Computed values

- Nb4W3Mo2 in P-3m1: LDA DOS within ~0.2 eV of EF 0.514 states/eV per atom
- Sr2PtO4 in Cmmm: PBEsol effective mass of electrons 1.57 m_0
- NaLi2Ta3O6 in Cm: PBEsol static relative permittivity 14.0
- NaIrS2 in R-3m: r²SCAN (remark: without LO-TO splitting) ω_max(Γ) 346 cm-1
- delta-WC: OFR2 DOS within ~0.4 eV of EF 0.159 states/eV per atom
- Cd2AlPN4 in Pmn21: PBEsol shear sound speed (polycrystalline) 3.572 km s⁻¹, ΘD (elastic) 519.8 K
- MgCu2Cd in Fm-3m, on the lattice of MgCu2In: LDA calculated bandgap energy 0.00 eV
- Ga3InNAs3 in Amm2: PET-MAD-S 1.6 (machine-learned potential) (remark: without LO-TO splitting) ω_max(Γ) 466 cm-1
- Ta8MnMo in P-1: LDA DOS within ~0.2 eV of EF 0.926 states/eV per atom
- LaAg3Si2 in Cmmm: PET-MAD-S 1.6 (machine-learned potential) K0 90 GPa
- YSc5Se3S3 in Cm: HSE06 calculated bandgap energy 0.00 eV
- Ga2Al2PAs3 in Fmm2, +1.5% biaxial strain in the (001) plane, other dimensions held: B1WC calculated bandgap energy 1.91 eV
- VS2 in R-3m, +1.6% biaxial strain in the (0001) plane, other dimensions held: r2SCAN+D3(BJ) DOS within ~0.2 eV of EF 0.339 states/eV per atom, mean carrier speed at the Fermi energy 2.036 10⁵ m/s, spin polarization ratio near the Fermi energy 36.94 %, largest on-site spin moment 1.030 μB, strain energy per atom 0.391 meV/atom, avg. in-plane stress (+ = tension) -0.442 GPa
- B19 MoRh in Pmma: PBEsol DOS within ~0.2 eV of EF 0.771 states/eV per atom, mean carrier speed at the Fermi energy 5.168 10⁵ m/s
- Ca2PtNiGe2 in P-4m2: r²SCAN V/N 20.1 Å³ per atom
- RbMgAgTe2 in I-4m2, on the lattice of CsMgAgTe2: r²SCAN average distance from each atom to its closest neighbor 3.095 Å, average of the 8 shortest interatomic distances from the Rb site 3.976 Å
- Pb2Mg2SeSTe2 in Pm: PBEsol K0 48 GPa
- Al4N3P in P3m1, at 12 GPa: MACE-MPA-0 (machine-learned potential) V/N 11.9 Å³ per atom
- CuAlSSe in Cc: LDA ΔEf -0.75 eV atom⁻¹
- MgHfCu2Ga2 in P-3m1: HSE06 (remark: doubtful: it includes the strain energy of another functional's geometry) ΔEf -0.34 eV atom⁻¹
- Hf2Si in I4/mcm, +2.4% biaxial strain in the (001) plane: BEEF-vdW minimum optical phonon frequency ω_min at the Γ point (imaginary modes negative) 103.0 cm-1
- Zr2NbAg in P4/mmm: PBEsol elastic stiffness constant C13 99.67 GPa, elastic stiffness constant C33 136.0 GPa, elastic stiffness constant C44 60.43 GPa, direction-averaged ωp 4.664 eV, intraband plasma energy for polarisation parallel to the basal plane 4.774 eV, c-axis unscreened plasma energy 4.436 eV
- InGa3Te3S in P3m1, -1% biaxial strain in the (0001) plane: LDA calculated bandgap energy 0.50 eV
- ZrZnIn2 in P4/mmm: PBEsol DOS within ~0.2 eV of EF 0.261 states/eV per atom, mean carrier speed at the Fermi energy 8.387 10⁵ m/s, modulus of rigidity (Hill average) 56.12 GPa, modulus of elasticity (Hill average) 141.0 GPa, elastic stiffness constant C11 163.9 GPa, elastic stiffness constant C12 58.44 GPa
- BaLa2Ag3 in P4/mmm: PET-OMat-S (machine-learned potential) modulus of rigidity (Hill average) 15.08 GPa, modulus of elasticity (Hill average) 39.70 GPa, elastic stiffness constant C11 57.29 GPa, elastic stiffness constant C12 23.81 GPa, elastic stiffness constant C13 26.96 GPa, elastic stiffness constant C33 54.91 GPa
- NbRuBi in F-43m: r²SCAN (remark: without LO-TO splitting) ω_max(Γ) 209 cm-1
- IrB2 in P6_3/mmc: r2SCAN+SOC DOS within ~0.2 eV of EF 0.380 states/eV per atom
- LiRbKSb in F-43m: HSEsol effective mass of electrons 0.12 m_0
- CuPd2Sn in P4/mmm: PBEsol volumetric mass density 10.88 g/cm^3, average distance from each atom to its closest neighbor 2.755 Å, avg. distance from Pd to its 12 NNs 2.774 Å, avg. distance from Cu to its 12 NNs 2.774 Å [experiment: CuPd2Sn (cabriite, Pmmm): density 11.1 g/cm³]
- TaAu in P4/nmm: PBEsol (remark: without LO-TO splitting) ω_max(Γ) 183 cm-1
- In2ICl in C2/m: r²SCAN DOS within ~0.4 eV of EF 0.056 states/eV per atom
- Y2PtAu in Amm2: PET-OMAD-S (machine-learned potential) V/N 22.2 Å³ per atom